{"compound": "orthorhombic CaMgAg6", "space_group": "Pmm2", "method": "DFT (r2SCAN)", "lightness (L*)": 93, "a* (CIELAB colour)": -1, "b*": 7, "chroma C*": 7}
{"compound": "monoclinic LiAc(CN2)2", "space_group": "P21/m", "method": "DFT (r2SCAN)", "calculated direct band gap [eV]": 3.79, "calculated band gap in the presence of spin-orbit coupling [eV]": 3.72}
{"compound": "HfRuPtZn", "space_group": "F-43m", "method": "DFT (r2SCAN)", "absorption cross section per unit volume of a small sphere in water from 400 to 700 nm [μm²/μm³]": 13, "absorption cross section per unit volume of a small sphere in water from 700 to 1350 nm [μm²/μm³]": 4.3}
{"compound": "cubic ScMoFe4", "space_group": "F-43m", "method": "DFT (r2SCAN)", "DOS at the Fermi level [per eV per atom]": 1.10}
{"compound": "tetragonal RuBi4I2", "space_group": "I4/m", "method": "r²SCAN+rVV10", "energy spacing of the two uppermost valence bands [eV]": 0.16}
{"compound": "tetragonal K2HgGeSe4", "space_group": "I-42m", "method": "r²SCAN+rVV10", "closest Ge–Se contact distance [Å]": 2.38, "closest Hg–Se contact distance [Å]": 2.71, "closest K–Se contact distance [Å]": 3.31}
{"compound": "rhombohedral MnGe2Te4", "space_group": "R-3m", "method": "r²SCAN+rVV10", "G [GPa]": 19.5, "Young's modulus of elasticity [GPa]": 49.3, "ν": 0.27, "ρ_calc [g/cm3]": 6.22, "inverse volume compressibility [GPa]": 32.9, "universal anisotropy index (5G_V/GR + KV/KR − 6)": 1.2}
{"compound": "tetragonal NiPtCu", "space_group": "P4/nmm", "method": "DFT (r2SCAN)", "formation energy per atom [eV/atom]": -0.1}
{"compound": "triclinic C28H28N4O2S2", "space_group": "P-1", "method": "r²SCAN+rVV10", "G [GPa]": 4.2, "Young's modulus of elasticity [GPa]": 11.4, "ν": 0.35, "ρ_calc [g/cm3]": 1.40, "inverse volume compressibility [GPa]": 11.1, "universal anisotropy index (5G_V/GR + KV/KR − 6)": 5.7}
{"compound": "V2Mn", "space_group": "I4/mmm", "method": "DFT (r2SCAN)", "bare conduction-electron plasma energy Ep [eV]": 5.07, "minimum unscreened plasma energy over polarizations [eV]": 3.98, "lowest plasmon excitation energy [eV]": 10.47, "αs (opaque sample) [%]": 38, "T_vis of a 10 nm film [%]": 12, "energy width ΔE of the hyperbolic window [eV]": 0.00}
{"compound": "monoclinic La6NiOs2Br3", "space_group": "C2/m", "method": "r²SCAN+rVV10", "plasma frequency ωp [eV]": 2.44, "r.m.s. Fermi speed [×10⁵ m/s]": 4.11, "product of resistivity and mean free path [×10⁻¹⁶ Ω m²]": 36.4, "minimum unscreened plasma frequency [eV]": 0.77, "maximum plasma frequency [eV]": 2.95, "product of resistivity and electron mean free path along the most favourable axis [×10⁻¹⁶ Ω m²]": 25.2}
{"compound": "monoclinic ZnNiAlO4", "space_group": "C2/c", "method": "r²SCAN+U", "magnitude of e²qQ/h at the Ni site [MHz]": 23.7, "highest-frequency Ni NQR line [MHz]": 11.9, "principal component of the electric field gradient at the aluminum site [×10²¹ V/m²]": -1.36, "Al-site field-gradient asymmetry parameter": 0.64, "magnitude of e²qQ/h at the Al site [MHz]": 4.81, "highest-frequency Al NQR line [MHz]": 1.35}
{"compound": "orthorhombic NpPu2F11", "space_group": "Ibam", "method": "r²SCAN+U", "magnetization M [μB per atom]": 0.9}
{"compound": "tetragonal LaCo4Zn8", "space_group": "I4/mmm", "method": "DFT (r2SCAN)", "second-order elastic constant C11 [GPa]": 208, "second-order elastic constant C12 [GPa]": 38.7, "second-order elastic constant C13 [GPa]": 60.1, "second-order elastic constant C33 [GPa]": 214, "second-order elastic constant C44 [GPa]": 19.6, "second-order elastic constant C66 [GPa]": 24.4}
{"compound": "tetragonal Sc5CuGa4", "space_group": "P4/mmm", "method": "DFT (r2SCAN)", "electron occupation of the 4p subshell per gallium atom": 2.4, "Ga 4p-band center vs. EF (occupied states) [eV]": -2.61}
{"compound": "tetragonal CaAu2Ga2", "space_group": "I4/mmm", "method": "DFT (r2SCAN)", "mean Bader charge on calcium atoms [e]": 1.47, "mean Bader charge on gold atoms [e]": -1.17, "mean Bader charge on gallium atoms [e]": 0.43}
{"compound": "monoclinic Na2Pb3Cl8", "space_group": "C2/m", "method": "r²SCAN+rVV10", "electron DOS effective mass [m_e]": 0.75, "effective density of states for electrons at room temperature [per cm³]": 1.6e+19, "energy separation to the next conduction band [eV]": 0.50, "hole eff. mass [m_e]": 5.0, "valence band DOS mass [m_e]": 5.5, "effective density of states in the valence band at room temperature [per cm³]": 3.2e+20}
{"compound": "monoclinic AgMg2WO6", "space_group": "P21/c", "method": "DFT (r2SCAN)", "principal component of the electric field gradient at the silver site [×10²¹ V/m²]": 6.61, "Ag-site field-gradient asymmetry parameter": 0.55, "principal component of the electric field gradient at the magnesium site [×10²¹ V/m²]": -1.41, "Mg-site field-gradient asymmetry parameter": 0.31, "magnitude of e²qQ/h at the Mg site [MHz]": 6.79, "highest-frequency Mg NQR line [MHz]": 2.00}
{"compound": "tetragonal GdCo9Si4", "space_group": "I4/mcm", "method": "DFT (r2SCAN)", "ρ × λ (worst axis) [×10⁻¹⁶ Ω m²]": 30.7, "current spin polarisation P [%]": 96}
{"compound": "orthorhombic TlCuThTe3", "space_group": "Cmcm", "method": "hybrid DFT (HSE06)", "calculated direct band gap [eV]": 1.70, "calculated band gap in the presence of spin-orbit coupling [eV]": 1.48, "calculated Eg^dir (with SOC) [eV]": 1.59}
{"compound": "rhombohedral Li4Y3PuSe8", "space_group": "R-3m", "method": "DFT (r2SCAN)", "energy separation to the next valence band of the same spin [eV]": 0.00}
{"compound": "tetragonal Ca3Pd2Ag", "space_group": "P4/mmm", "method": "DFT (r2SCAN)", "electron occupation of the 4d subshell per palladium atom": 9.7, "Pd 4d-band center vs. EF (occupied states) [eV]": -2.78, "electron occupation of the 4d subshell per silver atom": 9.9, "Ag 4d-band center vs. EF (occupied states) [eV]": -5.07}
{"compound": "orthorhombic Ba2CdNpS5", "space_group": "Cmc21", "method": "hybrid DFT (HSE06)", "calculated bandgap [eV]": 2.2}
{"compound": "orthorhombic WMoRuPt", "space_group": "Pmmm", "method": "DFT (r2SCAN)", "G [GPa]": 172, "Young's modulus of elasticity [GPa]": 436, "ν": 0.27, "ρ_calc [g/cm3]": 16.1, "inverse volume compressibility [GPa]": 315, "universal anisotropy index (5G_V/GR + KV/KR − 6)": 0.87}
{"compound": "LaYCuSi3", "space_group": "Fmmm", "method": "DFT (r2SCAN)", "plasma frequency ωp [eV]": 2.68, "r.m.s. Fermi speed [×10⁵ m/s]": 4.29, "product of resistivity and mean free path [×10⁻¹⁶ Ω m²]": 32.0, "minimum unscreened plasma frequency [eV]": 2.51, "maximum plasma frequency [eV]": 2.77, "product of resistivity and electron mean free path along the most favourable axis [×10⁻¹⁶ Ω m²]": 30.5}
{"compound": "monoclinic RbScGeS3", "space_group": "P21/m", "method": "r²SCAN+rVV10", "energy spacing of the two uppermost valence bands [eV]": 0.93}
{"compound": "orthorhombic SrMnOS", "space_group": "Pnma", "method": "DFT (r2SCAN)", "magnitude of e²qQ/h at the Mn site [MHz]": 55.5, "highest-frequency Mn NQR line [MHz]": 16.2, "principal component of the electric field gradient at the oxygen site [×10²¹ V/m²]": 3.07, "O-site field-gradient asymmetry parameter": 0.57, "magnitude of e²qQ/h at the O site [MHz]": 1.90, "highest-frequency O NQR line [MHz]": 0.541}
{"compound": "Ni3Au2In2", "space_group": "R-3m", "method": "DFT (r2SCAN)", "bulk modulus B [GPa]": 136}
{"compound": "monoclinic SrFePuO5", "space_group": "C2/c", "method": "r²SCAN+U shifted to the HSE06 gap", "nb(589 nm)": 2.12, "refractive index n at 5° from [100] (λ = 589 nm)": 2.14, "index of refraction at 589 nm almost perpendicular to the ab-plane": 2.22}
{"compound": "monoclinic KNiTiS3", "space_group": "P21/m", "method": "DFT (r2SCAN)", "hole effective mass along [101] [m_e]": 0.71, "hole eff. mass (b direction) [m_e]": 1.4, "hole mass mh at 5 degrees from [10−1] [m_e]": 37}
{"compound": "tetragonal ZrRhPd2", "space_group": "P4/mmm", "method": "DFT (r2SCAN)", "plasma frequency ωp [eV]": 4.37, "r.m.s. Fermi speed [×10⁵ m/s]": 4.02, "product of resistivity and mean free path [×10⁻¹⁶ Ω m²]": 12.0, "minimum unscreened plasma frequency [eV]": 4.11, "maximum plasma frequency [eV]": 4.85, "product of resistivity and electron mean free path along the most favourable axis [×10⁻¹⁶ Ω m²]": 9.17}
{"compound": "orthorhombic Zr2Zn3Al", "space_group": "Fmmm", "method": "DFT (r2SCAN)", "DOS at the Fermi level [per eV per atom]": 0.44}